Q: What does r2SCAN give for KBaSeI (P4/mmm) (remark: without LO-TO splitting)?
A: The highest zone-center phonon is 152 cm-1.

Task: estimate the PET-OMat-S (machine-learned potential) result for L21 GdPd<sub>2</sub>In (-1% biaxial strain in the (001) plane).
Answer: lowest optical phonon at the zone centre (negative if imaginary) 54.02 cm⁻¹